At the r2SCAN meta-GGA level, RhNiCu (P3m1) shows a calculated band gap of 0.00 eV.

At the HSE06+D3(BJ) level, a two-dimensional crystal of InGaSSe shows a calculated band gap of 2.80 eV.

According to rev-vdW-DF2, a two-dimensional crystal of MoTe2 (180°-twisted bilayer with Te in the hollow position) has a calculated band gap of 1.10 eV.

According to RPBE+D3(BJ), a two-dimensional crystal of InTe has a calculated band gap of 1.69 eV.

According to PBE0@PBE, a two-dimensional crystal of Sb2Se3 (180°-twisted bilayer, Se-on-Se stacking) has a calculated band gap of 1.19 eV.

According to DFT-LDA, V2GaN MAX phase has a calculated band gap of 0.00 eV.

At the DFT (PBE) level, MoWAl2N4 (P3m1, trigonal) (1/1 superlattice) shows a calculated band gap of 0.00 eV.

At the SCAN level, Ni2Pd2SiGe3 (Pm, monoclinic) (1/1 superlattice) shows a calculated band gap of 0.00 eV.